According to HISS, the (010) surface of Ag2SnTiS4 (Pmn21) (13.1 Å film) has a theoretical bandgap energy of 2.2 eV.
According to SOGGA, Zr substituting for Ca in CaIrInGa2Al (Pmma) (1 in 4) (remark: doubtful: it includes the strain energy of another functional's geometry) has a substitution energy of 0.6 eV.
At the HSE06 level, Pt$_{3}$PdCoNiSi$_{6}$ (Pm, no. 6) shows an average volume per atom of 13 A^3/atom.
At the HSE06 level, Cs$_{2}$RbGaF$_{6}$ (110) (Fm-3m, no. 225) (9.7-Å-thick slab) shows an electron affinity of 1.6 eV.
At the rev-vdW-DF2 level, As$_{9}$SeS$_{5}$ (Cm, no. 8) shows a density of states N(E) averaged over approximately E$_{F}$ ± 0.4 eV of 0.397 states/eV per atom.
At the r2SCAN+D3(BJ) level, Hf$_{4}$IrAu (110) (P4/mmm, no. 123) (4.6-Å-thick slab) shows a density of states N(E) averaged over approximately E$_{F}$ ± 0.2 eV of 0.954 states/eV per atom.
At the SevenNet-l3i5 (machine-learned potential) level, ZrRhZnIn (F-43m, no. 216) shows a lowest optical phonon frequency at Γ (imaginary shown as negative) of 85.19 cm^-1.
At the r2SCAN+SOC level, CaRuCuSi2 (I-4m2) shows a density of states N(E) averaged over approximately E$_{F}$ ± 0.2 eV of 0.519 states/eV per atom.
At the HSE03 level, a nanosheet of ordered ZrS$_{1.5}$Se$_{0.5}$ (C2/m, no. 12) (2-layer-thick film) shows a theoretical bandgap energy of 1.3 eV.
According to HSE06, neutral As on the In site (AsIn) (next to 6 As) in In$_{3}$As$_{2}$Sb (P-3m1, no. 164) (cell size N$_{atoms}$ = 24) has a density of states N(E) averaged over approximately E$_{F}$ ± 0.4 eV of 0.356 states/eV per atom.
At the r2SCAN level, Ca$_{8}$Pd$_{6}$CuAg (Fmm2, no. 42) shows a density of states N(E) averaged over approximately E$_{F}$ ± 0.4 eV of 0.338 states/eV per atom and an enthalpy of mixing ΔH$_{mix}$ from the Pmm2 end members Ca$_{4}$Pd$_{3}$Cu and Ca$_{4}$Pd$_{3}$Ag of 0.860 meV atom⁻¹.
At the HSE06 level, a (001) surface slab of Ti$_{3}$Zn$_{2}$O (thickness ≈ 8 Å, indices referred to the ordered cell) shows an E$_{vac}$ − E$_{F}$ of 3.7 eV.
According to PBEsol, Fe$_{4}$GaGe$_{3}$ (R3, no. 146) has a density of states N(E) averaged over approximately E$_{F}$ ± 0.4 eV of 0.853 states/eV per atom, a spin polarisation near the Fermi level of -53.33 % and a maximum local spin moment of 1.408 μ_B.
At the PBEsol level, Ag substituting for Fe in D019 Fe3Ga (P63/mmc) (5.56% Ag) shows a cell length a of 5.129 angstrom, a cell parameter along the c axis of 4.156 angstrom, an avg. dopant–NN distance (12 neighbors) of 2.614 angstrom and a relative change in mean atomic volume of 2.588 %.
At the GAM level, IrGeP (Pmn21) shows a polycrystalline shear modulus in the Voigt-Reuss-Hill approximation of 111.0 GPa, a VRH Young's modulus of 266.4 GPa, a Poisson's ratio (Hill) of 0.200, a longitudinal sound speed in the polycrystalline material of 5.385 km s⁻¹, a transverse acoustic velocity v$_{T}$ in polycrystalline form of 3.297 km s⁻¹ and an elastic Debye temperature θ$_{D}$ of 429.7 K.
At the rev-vdW-DF2 level, TiPd$_{2}$Sn (100) (I4/mmm, no. 139) (6.4-Å-thick slab) shows an E$_{vac}$ − E$_{F}$ of 4.4 eV.